{"compound": "hcp Mg", "space_group": "P63/mmc", "system": "Ag substituting for Mg, 6.25% Ag", "method": "WC", "DOS within ~0.4 eV of E_F [states/eV per atom]": 0.388}